According to HSE06 hybrid DFT, cesium iodate (CsIO3) (No. 160) (in the RbIO3 lattice) has a Cs-site bond length averaged over the 12 nearest neighbours of 3.258 Å.